DFT results

| Crystal | System | Method | Remark | Base-10 logarithm of the uptake rate on Ru(0001) relative to SiOCH at 250 °C | Base-10 logarithm of the uptake rate on Ru(0001) relative to SiOCH at 350 °C |
|---|---|---|---|---|---|
| pristine Ru(0001) against a methylated amorphous SiO2 model of SiOCH bearing 2.8 Si-CH3 and 1.4 OH groups per nm² | initial uptake of bis(ethylcyclopentadienyl)ruthenium after the inhibitor trimethylamine (100 Pa; a layer with a one-molecule gap in each cell wherever it stays), precursor partial pressure 10 Pa | transition-state theory on optB88-vdW//r2SCAN+rVV10 (no better than guessing on published processes) | r2SCAN+rVV10 missed its lab check on sticking probabilities; first steps on ideal surfaces, not a film's selectivity; one patch of a glass that a learned potential made; the slab may have a lower form; this approach missed its lab check on selectivity; uptake on Ru(0001) may be too high; uptake on SiOCH may be too high | 14.7 | 12.2 |